Computed values

| Formula | Symmetry | System | Method | Work function [eV] |
|---|---|---|---|---|
| Ag3GeTe4 | I-42m, #121 | (103)-oriented surface | r²SCAN+rVV10 | 5.14 |
| BaCu4As2 | R-3m, #166 | (0001)-oriented surface | PBEsol | 1.81 |
| LaScPt | P4/nmm, #129 | (111)-oriented surface | r²SCAN+rVV10 | 3.38 |
| InGeTe2 | R-3m, #166 | (10-14)-oriented surface | r²SCAN+rVV10 | 4.45 |
| Li2CdSb | Fm-3m | (310) surface | r²SCAN+rVV10 | 3.84 |
| Nb3Al | P63/mmc, #194 | (30-31)-oriented surface | r2SCAN | 4.50 |
| Pd8CuAu2 | C2/m, #12 | (112)-oriented surface | r2SCAN | 5.22 |
| η-Ta2N3 | - | (013)-oriented surface | r2SCAN | 4.23 |
| o-MoRuP | - | (100)-oriented surface | r2SCAN | 4.83 |
| D019 Co3Pt | P63/mmc, #194 | (10-11)-oriented surface | r2SCAN | 4.48 |
| Hf5Sn3 | P63/mcm, #193 | (11-20)-oriented surface | r2SCAN | 4.58 |
| ThPt2Zn4 | P42/mnm, #136 | (310)-oriented surface | r2SCAN | 3.75 |
| Ta2Cu | I4/mcm, #140 | (211)-oriented surface | r2SCAN | 4.49 |
| BaAg3Te3 | P63/m | (21-31) surface | r2SCAN | 4.88 |
| Fe4Co3 | R-3m | (11-20) surface | r2SCAN | 4.88 |
| YZrGe | P4/nmm, #129 | (001)-oriented surface | r²SCAN+rVV10 | 2.86 |
| FeAl6 | Cmcm, #63 | (201)-oriented surface, no spin | r2SCAN | 4.17 |
| Bi2SbTe | R-3m, #166 | (01-15)-oriented surface | r²SCAN+rVV10 | 4.40 |
| SrPdCu | Imma | (211) surface | r2SCAN | 2.71 |
| L10 PdZn | - | (211)-oriented surface | r2SCAN | 4.39 |
| Hf8ON2 | C2/m, #12 | (100)-oriented surface | r²SCAN+rVV10 | 3.56 |
| Sn5Se7 | C2/m, #12 | (20-1)-oriented surface | r2SCAN | 4.53 |
| Ta3Ge2 | P4/mbm, #127 | (211)-oriented surface | r2SCAN | 4.23 |
| Ti4Nb3Mo2 | P-1, #2 | (010)-oriented surface | r2SCAN | 4.51 |